When AlP:O (F-43m, N_O = 7.6×10²⁰ cm⁻³, 3.12% of P sites) (neutral dopant in a 3m configuration, repeated periodically, cell clamped at the dopant-free r2SCAN lattice, SO coupling ignored) is calculated with HSE06 on r2SCAN geometries (remark: not checked against measurements), the shift on doping of the lowest level into which the conduction band edge splits (minority spin) is -0.229 eV, the spectral weight of the lowest level into which the conduction band edge splits (minority spin) is 21 %, the shift on doping of the second-lowest level into which the conduction band edge splits (minority spin) is 0.048 eV, the spectral weight of the second-lowest level into which the conduction band edge splits (minority spin) is 65 %, the shift on doping of the third-lowest level into which the conduction band edge splits (minority spin) is 0.471 eV and the spectral weight of the third-lowest level into which the conduction band edge splits (minority spin) is 12 %.
When cubic BN (F-43m) with O on 3.12% of the N sites (2.7×10²¹ cm⁻³) (periodic array of neutral dopants, at the undoped r2SCAN lattice, no spin-orbit coupling) is calculated with r2SCAN meta-GGA (remark: not checked against measurements), the shift on doping of the lowest level into which the conduction band edge splits is -0.619 eV, the spectral weight of the lowest level into which the conduction band edge splits is 31 %, the shift on doping of the second-lowest level into which the conduction band edge splits is 0.088 eV and the spectral weight of the second-lowest level into which the conduction band edge splits is 67 %.
We ran HSE06 on r2SCAN geometries on ZnO (P63mc) with Re on 2.78% of the Zn sites (1.2×10²¹ cm⁻³) (periodic array of neutral dopants, at the undoped r2SCAN lattice, site symmetry 1, no spin-orbit coupling) (remark: not checked against measurements; another form is close in energy, and other methods may prefer it; the conduction band edge is ill-defined) and found that its shift on doping of the lowest level into which the conduction band edge splits (minority spin) is -0.929 eV, its spectral weight of the lowest level into which the conduction band edge splits (minority spin) is 40 %, its shift on doping of the second-lowest level into which the conduction band edge splits (minority spin) is 0.511 eV and its spectral weight of the second-lowest level into which the conduction band edge splits (minority spin) is 55 %.
We ran r2SCAN meta-GGA on InSb:B (F-43m, N_B = 4.5×10²⁰ cm⁻³, 3.12% of In sites) (periodic dopant array, charge state q = 0, cell fixed to the undoped r2SCAN+rVV10 lattice, no SOC) (remark: not checked against measurements; the doped cell's gap is inverted; the doped cell is a semimetal) and found that its shift on doping of the lowest level into which the conduction band edge splits is -0.161 eV, its spectral weight of the lowest level into which the conduction band edge splits is 89 %, its shift on doping of the second-lowest level into which the conduction band edge splits is 0.556 eV and its spectral weight of the second-lowest level into which the conduction band edge splits is 8 %.
We ran r2SCAN meta-GGA on InP:B (F-43m, N_B = 3.1×10²⁰ cm⁻³, 1.56% of In sites) (periodic dopant array, charge state q = 0, cell fixed to the undoped r2SCAN+rVV10 lattice, no SOC) (remark: not checked against measurements) and found that its shift on doping of the lowest level into which the conduction band edge splits is -0.092 eV, its spectral weight of the lowest level into which the conduction band edge splits is 91 %, its shift on doping of the second-lowest level into which the conduction band edge splits is 0.551 eV and its spectral weight of the second-lowest level into which the conduction band edge splits is 7 %.
When InAlP2:Se (space group P-4m2) with Se substituting 6.25% of P, [Se_P] = 1.4×10²¹ cm⁻³ (periodically doped ordered alloy, neutral impurities, r2SCAN cell parameters from before doping, excluding SOC) is calculated with r2SCAN meta-GGA (remark: not checked against measurements), the shift on doping of the lowest level into which the conduction band edge splits is -0.247 eV, the spectral weight of the lowest level into which the conduction band edge splits is 43 %, the shift on doping of the second-lowest level into which the conduction band edge splits is 0.058 eV and the spectral weight of the second-lowest level into which the conduction band edge splits is 50 %.
We ran LAK on r2SCAN geometries on AlAs (F-43m) at 6.25% Ge occupancy of the As site (1.4×10²¹ Ge atoms per cm³) (neutral dopants arranged periodically, fixed undoped r2SCAN cell, without spin-orbit interaction) (remark: not checked against measurements) and found that its shift on doping of the lowest level into which the conduction band edge splits is 0.068 eV, its spectral weight of the lowest level into which the conduction band edge splits is 66 %, its shift on doping of the second-lowest level into which the conduction band edge splits is 0.108 eV and its spectral weight of the second-lowest level into which the conduction band edge splits is 33 %.
When cubic SrTiO3 (Pm-3m) with Sn on 6.25% of the Ti sites (1.0×10²¹ cm⁻³) (periodic array of neutral dopants, at the undoped r2SCAN lattice, no spin-orbit coupling) is calculated with TASK on r2SCAN geometries (remark: not checked against measurements; forms that distort the whole host were lower), the shift on doping of the lowest level into which the conduction band edge splits is 0.054 eV, the spectral weight of the lowest level into which the conduction band edge splits is 72 %, the shift on doping of the second-lowest level into which the conduction band edge splits is 0.334 eV and the spectral weight of the second-lowest level into which the conduction band edge splits is 21 %.
We ran r2SCAN meta-GGA on InSb:Se (F-43m, N_Se = 4.5×10²⁰ cm⁻³, 3.12% of Sb sites) (periodic dopant array, charge state q = 0, cell fixed to the undoped r2SCAN+rVV10 lattice, no SOC) (remark: not checked against measurements; the doped cell's gap is inverted) and found that its shift on doping of the lowest level into which the conduction band edge splits is -0.173 eV, its spectral weight of the lowest level into which the conduction band edge splits is 89 %, its shift on doping of the second-lowest level into which the conduction band edge splits is 0.491 eV and its spectral weight of the second-lowest level into which the conduction band edge splits is 8 %.
We ran TASK on r2SCAN geometries on AlP (F-43m) with O on 6.25% of the P sites (1.5×10²¹ cm⁻³) (periodic array of neutral dopants, at the undoped r2SCAN lattice, site symmetry 3m, no spin-orbit coupling) (remark: not checked against measurements) and found that its shift on doping of the lowest level into which the conduction band edge splits (majority spin) is -1.220 eV, its spectral weight of the lowest level into which the conduction band edge splits (majority spin) is 10 %, its shift on doping of the second-lowest level into which the conduction band edge splits (majority spin) is 0.000 eV, its spectral weight of the second-lowest level into which the conduction band edge splits (majority spin) is 65 %, its shift on doping of the third-lowest level into which the conduction band edge splits (majority spin) is 0.447 eV and its spectral weight of the third-lowest level into which the conduction band edge splits (majority spin) is 19 %.
When P6_3mc ZnO with a substitutional Ta_Zn concentration of 5.9×10²⁰ cm⁻³ (1.39% of Zn sites) (neutral dopant in a 3m configuration, repeated periodically, cell clamped at the dopant-free r2SCAN lattice, SO coupling ignored) is calculated with r2SCAN meta-GGA (remark: not checked against measurements; another form is close in energy, and other methods may prefer it; the conduction band edge is ill-defined), the shift on doping of the lowest level into which the conduction band edge splits is -0.371 eV, the spectral weight of the lowest level into which the conduction band edge splits is 56 %, the shift on doping of the second-lowest level into which the conduction band edge splits is 0.565 eV and the spectral weight of the second-lowest level into which the conduction band edge splits is 40 %.
When Zn2SnO4 (P4122) containing 7.7×10²⁰ cm⁻³ substitutional Sb on Zn sites (3.12% site fraction) (neutral dopant in a periodic supercell, site coordinated by 4 O, undoped r2SCAN lattice parameters, site symmetry 2, without SOC) is calculated with r2SCAN meta-GGA (remark: not checked against measurements), the shift on doping of the lowest level into which the conduction band edge splits is -1.330 eV, the spectral weight of the lowest level into which the conduction band edge splits is 26 %, the shift on doping of the second-lowest level into which the conduction band edge splits is 0.303 eV and the spectral weight of the second-lowest level into which the conduction band edge splits is 72 %.
We ran r2SCAN meta-GGA on InGaZnO4 (R3m) with Tl on 25% of the Zn sites (3.1×10²¹ cm⁻³) (crystal with Ga and Zn in separate layers, periodic array of neutral dopants, at the undoped r2SCAN lattice, no spin-orbit coupling) (remark: not checked against measurements; its carriers are neither clearly free nor bound) and found that its shift on doping of the lowest level into which the conduction band edge splits is -0.596 eV, its spectral weight of the lowest level into which the conduction band edge splits is 85 %, its shift on doping of the second-lowest level into which the conduction band edge splits is 1.897 eV and its spectral weight of the second-lowest level into which the conduction band edge splits is 13 %.
We ran r2SCAN meta-GGA on Si (Fd-3m) doped with 1.56 at.% substitutional S (7.7×10²⁰ cm⁻³) (neutral dopants arranged periodically, fixed undoped r2SCAN cell, without spin-orbit interaction) (remark: not checked against measurements; its carriers are neither clearly free nor bound; the conduction band edge is ill-defined) and found that its shift on doping of the lowest level into which the conduction band edge splits is -0.227 eV, its spectral weight of the lowest level into which the conduction band edge splits is 57 %, its shift on doping of the second-lowest level into which the conduction band edge splits is 0.028 eV, its spectral weight of the second-lowest level into which the conduction band edge splits is 18 %, its shift on doping of the third-lowest level into which the conduction band edge splits is 0.292 eV and its spectral weight of the third-lowest level into which the conduction band edge splits is 22 %.
When 2H-WSe2 (P63/mmc) substitutionally doped with titanium to 6.7×10²⁰ cm⁻³ (4.17% of the tungsten sites) (neutral dopants periodically arranged in the layered bulk, cell fixed to the undoped r2SCAN+rVV10 one, spin-orbit interaction omitted) is calculated with r2SCAN on r2SCAN+rVV10 geometries (remark: not checked against measurements), the shift on doping of the lowest level into which the conduction band edge splits (minority spin) is 0.012 eV, the spectral weight of the lowest level into which the conduction band edge splits (minority spin) is 43 %, the shift on doping of the second-lowest level into which the conduction band edge splits (minority spin) is 0.069 eV, the spectral weight of the second-lowest level into which the conduction band edge splits (minority spin) is 27 %, the shift on doping of the third-lowest level into which the conduction band edge splits (minority spin) is 0.126 eV and the spectral weight of the third-lowest level into which the conduction band edge splits (minority spin) is 27 %.
When Zn2SnO4 (P4122) with Ta on 6.25% of the Zn sites (1.5×10²¹ cm⁻³) (periodic array of neutral dopants, site beside 6 O, at the undoped r2SCAN lattice, site symmetry 1, no spin-orbit coupling) is calculated with r2SCAN meta-GGA (remark: not checked against measurements; its carriers are neither clearly free nor bound; the conduction band edge is ill-defined), the shift on doping of the lowest level into which the conduction band edge splits (majority spin) is -0.772 eV, the spectral weight of the lowest level into which the conduction band edge splits (majority spin) is 50 %, the shift on doping of the second-lowest level into which the conduction band edge splits (majority spin) is 0.623 eV and the spectral weight of the second-lowest level into which the conduction band edge splits (majority spin) is 45 %.
We ran r2SCAN on r2SCAN+rVV10 geometries on Sb-doped 2H-MoS2 (P63/mmc, 6.25% of S sites substituted, 2.3×10²¹ cm⁻³) (neutral dopants periodically arranged in the layered bulk, cell fixed to the undoped r2SCAN+rVV10 one, spin-orbit interaction omitted) (remark: not checked against measurements; its carriers are neither clearly free nor bound) and found that its shift on doping of the lowest level into which the conduction band edge splits (minority spin) is -0.016 eV, its spectral weight of the lowest level into which the conduction band edge splits (minority spin) is 58 %, its shift on doping of the second-lowest level into which the conduction band edge splits (minority spin) is 0.034 eV, its spectral weight of the second-lowest level into which the conduction band edge splits (minority spin) is 16 %, its shift on doping of the third-lowest level into which the conduction band edge splits (minority spin) is 0.132 eV and its spectral weight of the third-lowest level into which the conduction band edge splits (minority spin) is 17 %.
When lead-doped 4H-SiC (P6_3mc) containing 3.0×10²¹ cm⁻³ of substitutional Pb_C (6.25% of that sublattice) (r2SCAN cell dimensions of the dopant-free crystal, periodic neutral dopants, h site 4-fold coordinated by Si, local point group 3m, spin-orbit effects excluded) is calculated with LAK on r2SCAN geometries (remark: not checked against measurements; the structure may be peculiar to so small a cell; another form is close in energy, and other methods may prefer it; the doped cell is a semimetal; the conduction band edge is ill-defined), the shift on doping of the lowest level into which the conduction band edge splits is -3.255 eV, the spectral weight of the lowest level into which the conduction band edge splits is 8 %, the shift on doping of the second-lowest level into which the conduction band edge splits is -0.358 eV, the spectral weight of the second-lowest level into which the conduction band edge splits is 15 %, the shift on doping of the third-lowest level into which the conduction band edge splits is 0.026 eV and the spectral weight of the third-lowest level into which the conduction band edge splits is 29 %.
We ran r2SCAN on r2SCAN+rVV10 geometries on γ-polytype InSe (R3m) where Br occupies 6.25% of the Se sites, dopant density 1.1 × 10²¹ cm⁻³ (bulk layered crystal, ordered array of neutral dopants, site bonded to 3 In in the upper half of its layer (along z), undoped r2SCAN+rVV10 lattice, site symmetry 3m, no SOC) (remark: not checked against measurements; another form is close in energy, and other methods may prefer it; its carriers are neither clearly free nor bound; the conduction band edge is ill-defined) and found that its shift on doping of the lowest level into which the conduction band edge splits (majority spin) is -0.393 eV, its spectral weight of the lowest level into which the conduction band edge splits (majority spin) is 18 %, its shift on doping of the second-lowest level into which the conduction band edge splits (majority spin) is 0.018 eV and its spectral weight of the second-lowest level into which the conduction band edge splits (majority spin) is 80 %.
When selenium-doped 4H-SiC (P6_3mc) containing 1.3×10²¹ cm⁻³ of substitutional Se_Si (2.78% of that sublattice) (neutral impurity under periodic boundary conditions, cubic-like (k) site surrounded by 4 C, site-symmetry group 3m, cell held at the undoped r2SCAN lattice, without spin-orbit coupling) is calculated with r2SCAN meta-GGA (remark: not checked against measurements; another form is close in energy, and other methods may prefer it), the shift on doping of the lowest level into which the conduction band edge splits is -0.789 eV, the spectral weight of the lowest level into which the conduction band edge splits is 7 %, the shift on doping of the second-lowest level into which the conduction band edge splits is -0.211 eV, the spectral weight of the second-lowest level into which the conduction band edge splits is 70 %, the shift on doping of the third-lowest level into which the conduction band edge splits is 0.340 eV and the spectral weight of the third-lowest level into which the conduction band edge splits is 17 %.
We ran LAK on r2SCAN geometries on GaSb (F-43m) at 6.25% O occupancy of the Sb site (1.1×10²¹ O atoms per cm³) (periodic array of neutral dopants, undoped r2SCAN+rVV10 lattice, site symmetry 3m, no SOC) (remark: not checked against measurements; another form is close in energy, and other methods may prefer it; its carriers are neither clearly free nor bound; the conduction band edge is ill-defined) and found that its shift on doping of the lowest level into which the conduction band edge splits is -1.128 eV, its spectral weight of the lowest level into which the conduction band edge splits is 49 %, its shift on doping of the second-lowest level into which the conduction band edge splits is 0.616 eV, its spectral weight of the second-lowest level into which the conduction band edge splits is 26 %, its shift on doping of the third-lowest level into which the conduction band edge splits is 1.063 eV and its spectral weight of the third-lowest level into which the conduction band edge splits is 16 %.
When HfS2 (P-3m1) with Re on 11.1% of the Hf sites (1.7×10²¹ cm⁻³) (bulk layered crystal, periodic array of neutral dopants, at the undoped r2SCAN+rVV10 lattice, no spin-orbit coupling) is calculated with TASK on r2SCAN+rVV10 geometries (remark: not checked against measurements), the shift on doping of the lowest level into which the conduction band edge splits (majority spin) is -2.306 eV, the spectral weight of the lowest level into which the conduction band edge splits (majority spin) is 8 %, the shift on doping of the second-lowest level into which the conduction band edge splits (majority spin) is -2.248 eV, the spectral weight of the second-lowest level into which the conduction band edge splits (majority spin) is 9 %, the shift on doping of the third-lowest level into which the conduction band edge splits (majority spin) is 0.194 eV and the spectral weight of the third-lowest level into which the conduction band edge splits (majority spin) is 76 %.
We ran TASK on r2SCAN geometries on InGaZnO4 (R3m) with [Sb_Ga] = 7.7×10²⁰ cm⁻³ (6.25% of all Ga sites) (Ga and Zn on distinct layers, neutral supercell dopants, host r2SCAN lattice constants, 3m site symmetry, SOC neglected) (remark: not checked against measurements; another form is close in energy, and other methods may prefer it; the conduction band edge is ill-defined) and found that its shift on doping of the lowest level into which the conduction band edge splits is -0.953 eV, its spectral weight of the lowest level into which the conduction band edge splits is 43 %, its shift on doping of the second-lowest level into which the conduction band edge splits is 0.471 eV and its spectral weight of the second-lowest level into which the conduction band edge splits is 56 %.
We ran r2SCAN meta-GGA on GaAlAs2 (P-4m2) with Cd on 3.12% of the Ga sites (3.4×10²⁰ cm⁻³) (ordered alloy, periodic array of neutral dopants, at the undoped r2SCAN lattice, no spin-orbit coupling) (remark: not checked against measurements) and found that its shift on doping of the lowest level into which the conduction band edge splits is 0.027 eV, its spectral weight of the lowest level into which the conduction band edge splits is 84 %, its shift on doping of the second-lowest level into which the conduction band edge splits is 0.145 eV and its spectral weight of the second-lowest level into which the conduction band edge splits is 12 %.